Calculated properties

With PBEsol with the coupling to phonons, we obtain for PdPt3 (Pm-3m) an electronic specific heat coefficient γ of 26.18 mJ/(mol K²).